Computed values

| Compound | Space group | Case | Method | Remark | Result |
|---|---|---|---|---|---|
| As2AlB3N6 | P3m1 | - | GFN1-xTB (tight binding) | - | electronic DOS in a window of about ±0.4 eV centered on the Fermi energy 0.238 states/eV per atom |
| Hf3CN2 | No. 12 | under biaxial strain of -1% in the (001) plane | r2SCAN meta-GGA | - | electronic DOS in a window of about ±0.4 eV centered on the Fermi energy 0.238 states/eV per atom; strain energy Es 5.018 meV per atom; mean in-plane normal stress in the tension-positive convention -6.766 GPa |
| Nb3VSe8 | No. 156 | - | DFT-LDA | - | electronic DOS in a window of about ±0.4 eV centered on the Fermi energy 0.689 states/eV per atom; spin polarization P close to the Fermi level -5.33 %; highest spin magnetic moment among all atomic sites 0.655 μ_B |
| scheelite-type potassium tetraoxoruthenate(VII) | - | under biaxial strain of +4.5% in the (110) plane | DFT (PBE) | doubtful: the average over energy may be far from the value at the Fermi level itself, and can even change the other way | electronic DOS in a window of about ±0.4 eV centered on the Fermi energy 0.543 states/eV per atom; spin polarization P close to the Fermi level 55.94 % |
| Hf3NbO8 | P-4m2 | +2% biaxial strain in the (001) plane | r2SCAN meta-GGA | doubtful: the average over energy may be far from the value at the Fermi level itself, and can even change the other way | electronic DOS in a window of about ±0.4 eV centered on the Fermi energy 0.251 states/eV per atom |
| ZrTi3Si4 | No. 6 | under biaxial strain of +3% in the (100) plane | DFT (PBEsol) | - | electronic DOS in a window of about ±0.4 eV centered on the Fermi energy 0.421 states/eV per atom; strain energy Es 25.01 meV per atom; mean in-plane normal stress in the tension-positive convention 8.544 GPa |
| HfZr3Au6In6 | No. 121 | under biaxial strain of -0.8% in the (001) plane | r2SCAN meta-GGA | - | electronic DOS in a window of about ±0.4 eV centered on the Fermi energy 0.589 states/eV per atom; mean in-plane normal stress in the tension-positive convention -1.326 GPa |
| V2W2SSe7 | No. 156 | - | r2SCAN+D3(BJ)-ATM | - | electronic DOS in a window of about ±0.4 eV centered on the Fermi energy 0.141 states/eV per atom; spin polarization P close to the Fermi level -26.39 %; highest spin magnetic moment among all atomic sites 0.990 μ_B |